DFT results

DFT-r2SCAN predicts that wurtzite AlN(11-20) surface in No. 186 (film 9.4 angstroms in thickness) has a calculated bandgap energy of 3.5 eV. Experiment gives bulk AlN (hexagonal, P63mc) a band gap of 6.3 eV.